Simulation summary

According to PET-OMat-S (machine-learned potential), Al₃As₂Sb [P3m1, trigonal] ((101̄0)-plane biaxial strain: +1%) has a volume of 26.0 Å³ per atom.
According to PET-OMat-S (machine-learned potential), Ti6BC3 [Amm2] has a volume of 10.9 Å³ per atom.
At the vdW-DF-cx level, tantalum trialuminide [I4/mmm, tetragonal] (constrained to the HfAl₃ lattice) shows a density of states within about 0.2 eV of the Fermi level of 0.196 states/eV per atom and a mean Fermi velocity of 3.414 10⁵ m/s.
According to PBE+D3(BJ), HfSnS₄ (hafnium tin sulfide) [P3̄m1, trigonal] has a static dielectric constant of 22.3.
At the DFT-PBE level, KLaTi₂O₆ (potassium lanthanum titanium oxide) [Amm2, orthorhombic] shows a lowest optical phonon at the zone centre (negative if imaginary) of 58.99 cm⁻¹.
According to rev-vdW-DF2, a sheet of Sn₂Ge₂SeTe₃ (in-plane strain: +0.8%, biaxial) has a mean distance to the nearest neighbour of 2.790 Å, a height between the outermost atoms of 8.771 Å, a shortest distance from Se to its first shell of neighbours of 2.733 Å and a longest distance from Se to its first shell of neighbours of 2.886 Å.
At the DFT-PBE level, HfTi₃O₈ (hafnium titanium oxide) [C2/m, monoclinic] (+1.5% strain along [001], no Poisson relaxation) shows a hole mass (harmonic mean over directions) of 3.673 m_e, an energy relative to the unstrained cell of 2.034 meV/atom and a uniaxial stress, positive in tension of 3.825 GPa.
At the rVV10 level, PtCdSi (platinum cadmium silicide) [F4̄3m, cubic] shows a density of states within about 0.2 eV of the Fermi level of 0.431 states/eV per atom and a mean Fermi velocity of 9.397 10⁵ m/s.
At the DFT-PBE level, Ni₄GeSi₃ [Pm, monoclinic] ((001)-plane biaxial strain: +0.8%) shows a volume of 12.7 Å³ per atom.
At the GFN1-xTB (tight binding) level, β-trisilicon tetranitride [P6₃/m, hexagonal] ((0001)-plane biaxial strain: +2%) shows a hole mass (harmonic mean over directions) of 1.831 m_e, an energy relative to the unstrained cell of 11.39 meV/atom and a mean in-plane stress, positive in tension of 7.870 GPa.
According to DFT-PBEsol, In2AlP3 [P3m1] has a density of 4.086 g/cm³, a mean distance to the nearest neighbour of 2.450 Å, a lattice constant a of 4.059 Å, a lattice constant c of 9.955 Å and a mean distance from the P site to its 4 nearest neighbours of 2.488 Å.
As measured, TiN (Fm-3m) has a C44 of 163 GPa (cubic), a Poisson's ratio of 0.25, a longitudinal speed of sound of 9.4 km/s (Brillouin scattering), a transverse speed of sound of 5.72 km/s (Brillouin scattering) and a Debye temperature of 636 K (B1, calorimetric, computed per mole of metal atoms only, low-temperature specific heat). At the DFT-PBE level, titanium(III) nitride shows an elastic constant C44 of 163.7 GPa, a Poisson's ratio (Hill average) of 0.226, a longitudinal speed of sound in a polycrystal of 9.945 km/s, a transverse speed of sound in a polycrystal of 5.917 km/s and an elastic Debye temperature of 917.1 K.
At the PET-OMat-S (machine-learned potential) level, MnFeNi₆ intermetallic [P4/mmm, tetragonal] shows a volume of 11.1 Å³ per atom.
At the DFT-PBEsol level, Mo₂RhPt intermetallic [Pmm2, orthorhombic] ((100)-plane biaxial strain: +1.6%) shows a longest distance from Mo to its first shell of neighbours of 2.807 Å and a strain normal to the (100) plane of -1.714 %.
At the DFT (LDA) level, Mg2SnSiN4 [I-42m] shows a volume of 11.8 Å³ per atom.
According to PBE0@PBE, KAgSiF6 [F-43m] has a calculated smallest direct gap of 6.268 eV.
At the PBE+D3(BJ) level, CuBiSbCl [P3m1, trigonal] (2 GPa) shows a calculated band gap of 0.25 eV.
At the rev-vdW-DF2 level, NbCr₃C₄ (niobium chromium carbide) [C2/m, monoclinic] (FM) shows a density of states within about 0.4 eV of the Fermi level of 0.713 states/eV per atom, a spin polarisation near the Fermi level of 30.65 % and a largest spin moment on one atom of 1.593 μB.
At the MACE-MPA-0 (machine-learned potential) level, TaMo₂W₄Al intermetallic [P4/mmm, tetragonal] (remark: without LO-TO splitting) shows a highest zone-center phonon frequency of 305 cm⁻¹.
According to DFT-PBEsol, FePt3Pd2 [Pmmm] has a largest spin moment on one atom of 3.136 μB.
According to DFT (LDA), Pb₃Si₂C [I4̄m2, tetragonal] has a volume of 25.0 Å³ per atom.
According to DFT-PBEsol, NiSbSe₄ [P2/m, monoclinic] has a density of states within about 0.2 eV of the Fermi level of 0.479 states/eV per atom.
According to DFT (r2SCAN), barium monoselenide [Fm3̄m, cubic] (constrained to the BaTe lattice) has a shear modulus (Hill average) of 14.52 GPa, a Young's modulus (Hill average) of 33.18 GPa, an elastic constant C11 of 30.69 GPa, an elastic constant C12 of 7.89 GPa and an elastic constant C44 of 17.06 GPa.
At the DFT-PBEsol level, Pt₈GeSi₇ [Pm, monoclinic] (under uniaxial strain of -1% in the [001] direction) shows a lattice constant a of 5.953 Å, a lattice constant b of 3.629 Å, a lattice constant c of 11.11 Å, a density of 12.66 g/cm³, a mean distance to the nearest neighbour of 2.420 Å and a shortest distance from Ge to its first shell of neighbours of 2.495 Å.